crystal	symmetry	method	result
LiVS2O8	P1	r2SCAN+U	magnetization M 0.17 Bohr magnetons per atom
ordered Hg0.5Cd0.5S	Pmn21	r2SCAN+rVV10	C44 12.1 GPa; C55 12.5 GPa; C66 13.7 GPa
C8H16Cl2CuHg2N8	P-1	r2SCAN+rVV10	2p orbital population per N atom (occupied states) 3.8; occupied N 2p band centre relative to the VBM -5.14 eV; 1s orbital population per H atom (occupied states) 0.6; occupied H 1s band centre relative to the VBM -6.47 eV; 3p orbital population per Cl atom (occupied states) 5.7; occupied Cl 3p band centre relative to the VBM -2.15 eV
thorium platinum aluminum germanide (ThPtAl4Ge2)	R-3m	r²SCAN	ε_2 at 3 eV excluding the intraband (Drude) term 13; ε_2 at 5 eV excluding the intraband (Drude) term 11